DFT results

When the intermediate in the aqueous oxidation of the Si-Sb bond of SiH2(OH)-SbH2 (a cluster model of antimony-doped silicon) by HO2⁻ (3 further explicit waters, etchant at 1 mol/L, multistep oxidation; at this point: adduct) is calculated with ωB97M-V/SMD//B3LYP-D4, the Si-Sb WBO (bond to leaving group) is 0.59, the IAO charge on the central Si atom is 1.11 e and the IAO partial charge of the leaving antimony atom is -0.25 e.